r2SCAN run on amorphous indium zinc oxide with an atomic In:Zn ratio of 1:3, Zn atom (bonded to 5 O; 3.75 Å from the defect) at interstitial H (charge -1; as H on metal; nearest metals Zn at 1.6 Å, Zn at 1.7 Å, Zn at 2.0 Å, Zn at 2.6 Å and Zn at 3.4 Å) (remark: not checked against measurements; a learned potential made the glass; usually not the lowest form at this charge; without the cell's charged background, about 0.2 eV higher per unit of positive charge; with the core hole its sign may differ) finished: initial-state Zn 1s binding-energy shift (relative to its element's mean in the defect-free film) = -0.39 eV, initial-state Zn 1s binding-energy shift (relative to the same atom without the defect) = 0.00 eV
r2SCAN run on amorphous gallium zinc oxide with an atomic Ga:Zn ratio of 1:5, Zn atom (bonded to 4 O; to 5 O without the defect; 2.37 Å from the defect) at an O vacancy (charge +2; the missing O was bonded to 1 Ga and 3 Zn; nearest metals Zn at 2.3 Å, Zn at 2.4 Å, Zn at 2.5 Å, Ga at 3.1 Å and Zn at 3.4 Å) (remark: not checked against measurements; a learned potential made the glass; includes a lasting rearrangement of the glass; without the cell's charged background, about 0.2 eV higher per unit of positive charge; with the core hole its sign may differ) finished: initial-state Zn 1s binding-energy shift (relative to its element's mean in the defect-free film) = 0.14 eV, initial-state Zn 1s binding-energy shift (relative to the same atom without the defect) = 0.50 eV
r2SCAN run on amorphous mixed oxide of indium, gallium and zinc in the atomic proportions 5:1:6, Zn atom (bonded to 5 O; 2.47 Å from the defect) at interstitial H (charge +1; as a hydroxyl; nearest metals Zn at 2.5 Å, Zn at 2.5 Å, Zn at 2.5 Å, Zn at 2.6 Å and Zn at 2.8 Å) (remark: not checked against measurements; a learned potential made the glass; includes a lasting rearrangement of the glass; without the cell's charged background, about 0.2 eV higher per unit of positive charge; with the core hole its sign may differ) finished: initial-state Zn 1s binding-energy shift (relative to its element's mean in the defect-free film) = 0.10 eV, initial-state Zn 1s binding-energy shift (relative to the same atom without the defect) = 0.13 eV
r2SCAN run on amorphous gallium zinc oxide with an atomic Ga:Zn ratio of 1:2, Zn atom (bonded to 4 O; 3.25 Å from the defect) at an O vacancy holding one H (charge +1; as H on metal; the missing O was bonded to 4 Zn; nearest metals Zn at 1.7 Å, Zn at 2.0 Å, Zn at 2.2 Å, Zn at 2.7 Å and Zn at 3.2 Å) (remark: not checked against measurements; a learned potential made the glass; without the cell's charged background, about 0.2 eV higher per unit of positive charge; with the core hole its sign may differ) finished: initial-state Zn 1s binding-energy shift (relative to its element's mean in the defect-free film) = -0.11 eV, initial-state Zn 1s binding-energy shift (relative to the same atom without the defect) = 0.05 eV
r2SCAN run on amorphous In-Zn oxide (In:Zn = 1:5), Zn atom (bonded to 4 O; 2.61 Å from the defect) at interstitial H (charge -1; as H on metal; nearest metals Zn at 1.6 Å, Zn at 1.6 Å, Zn at 2.6 Å, Zn at 2.7 Å and Zn at 2.9 Å) (remark: not checked against measurements; a learned potential made the glass; the structure isn't a minimum in HSE06; usually not the lowest form at this charge; includes a lasting rearrangement of the glass; without the cell's charged background, about 0.2 eV higher per unit of positive charge; with the core hole its sign may differ) finished: initial-state Zn 1s binding-energy shift (relative to its element's mean in the defect-free film) = 0.14 eV, initial-state Zn 1s binding-energy shift (relative to the same atom without the defect) = 0.19 eV
r2SCAN run on amorphous indium zinc oxide with an atomic In:Zn ratio of 2:1, Zn atom (bonded to 4 O and 1 H; to 5 O without the defect; 2.21 Å from the defect) at an O vacancy holding two H (charge +2; as one H on metal and a hydroxyl; the missing O was bonded to 2 In and 2 Zn; nearest metals Zn at 2.2 Å, In at 2.2 Å, Zn at 2.3 Å, In at 2.6 Å and In at 2.9 Å) (remark: not checked against measurements; a learned potential made the glass; includes a lasting rearrangement of the glass; without the cell's charged background, about 0.2 eV higher per unit of positive charge; with the core hole its sign may differ) finished: initial-state Zn 1s binding-energy shift (relative to its element's mean in the defect-free film) = 0.15 eV, initial-state Zn 1s binding-energy shift (relative to the same atom without the defect) = 0.34 eV
r2SCAN run on amorphous indium zinc oxide with an atomic In:Zn ratio of 1:1, Zn atom (bonded to 4 O; 2.34 Å from the defect) at interstitial H (charge -1; as a hydroxyl; nearest metals Zn at 2.3 Å, Zn at 2.5 Å, In at 2.8 Å, Zn at 3.3 Å and In at 3.3 Å) (remark: not checked against measurements; a learned potential made the glass; it may ionize in a larger cell; metals trap two of the electrons, and in HSE06 such forms are almost never as stable as charge +1; without the cell's charged background, about 0.2 eV higher per unit of positive charge; with the core hole its sign may differ) finished: initial-state Zn 1s binding-energy shift (relative to its element's mean in the defect-free film) = -0.04 eV, initial-state Zn 1s binding-energy shift (relative to the same atom without the defect) = -0.23 eV
r2SCAN run on amorphous indium zinc oxide with an atomic In:Zn ratio of 1:2, Zn atom (bonded to 4 O; 2.92 Å from the defect) at an O vacancy (charge 0; the missing O was bonded to 2 In and 2 Zn; nearest metals In at 1.5 Å, Zn at 1.9 Å, Zn at 2.4 Å, In at 2.5 Å and Zn at 2.9 Å) (remark: not checked against measurements; a learned potential made the glass; includes a lasting rearrangement of the glass; with the core hole its sign may differ) finished: initial-state Zn 1s binding-energy shift (relative to its element's mean in the defect-free film) = -0.09 eV, initial-state Zn 1s binding-energy shift (relative to the same atom without the defect) = 0.17 eV
r2SCAN run on amorphous mixed oxide of indium, gallium and zinc in the atomic proportions 1:3:6, Zn atom (bonded to 4 O; 2.95 Å from the defect) at an O vacancy holding one H (charge -1; as H on metal; the missing O was bonded to 1 In, 1 Ga and 2 Zn; nearest metals Zn at 1.6 Å, Zn at 1.8 Å, Ga at 2.2 Å, In at 2.3 Å and Zn at 2.6 Å) (remark: not checked against measurements; a learned potential made the glass; it may ionize in a larger cell; metals trap two of the electrons, and in HSE06 such forms are almost never as stable as charge +1; without the cell's charged background, about 0.2 eV higher per unit of positive charge; with the core hole its sign may differ) finished: initial-state Zn 1s binding-energy shift (relative to its element's mean in the defect-free film) = 0.07 eV, initial-state Zn 1s binding-energy shift (relative to the same atom without the defect) = -0.18 eV